| compound | symmetry | theory | conduction-band effective mass [m_e] |
|---|---|---|---|
| monoclinic K2MgZrS4 | P2/m | MVS | 0.65 |
| monoclinic Pb4CdTeSSe3 | Pm | GAM | 0.18 |
| tetragonal K2SBrCl5 | I4mm | DFT-r2SCAN | 0.48 |
| orthorhombic MgHg2S3 | Imm2 | DFT (LDA) | 0.06 |